First-principles data

Q: What does dielectric-dependent range-separated hybrid r2SCAN give for freestanding monolayer 2H-MoS2 under 4% biaxial tension with one S vacancy (remark: such values missed their lab check)?
A: The transition level above valence band (+1/0) is -0.26 eV, the transition level below conduction band (+1/0) is 2.02 eV, the transition level relative to the vacuum level (+1/0) is -6.62 eV, the transition level above valence band (0/-1) is 1.33 eV, the transition level below conduction band (0/-1) is 0.43 eV and the transition level relative to the vacuum level (0/-1) is -5.04 eV.

Task: estimate the r2SCAN result for Ag on Si's site in 4H-SiC in P63mc (in its lowest form at each charge) (remark: the spin is unsure; not checked against measurements).
Answer: transition level above valence band (0/-1) 1.17 eV, pressure coefficient of the transition level's height above the valence band (0/-1) 3 meV/GPa and pressure coefficient of the transition level's depth below the conduction band (0/-1) -1 meV/GPa

Q: What does G₀W₀@r2SCAN + r2SCAN relaxation energies give for a Ti-on-Si substitution in sinoite (disilicon dinitride oxide) (remark: less sure for a partly filled d or f shell; a charge may not be stable; the host's gap may be too narrow; not converged with the cell's size; not checked against measurements)?
A: The transition level above valence band (-1/-2) is 6.83 eV.

Task: estimate the PBEsol on r2SCAN geometries result for an extra Bi atom in amorphous Si3N4 (mean over cells' lowest sites) (remark: not checked against measurements; a learned potential made the glass; the guest binds to a flaw of the glass in some cells).
Answer: transition level above valence band (+3/+1) 0.82 eV and transition level above valence band (+1/-1) 1.80 eV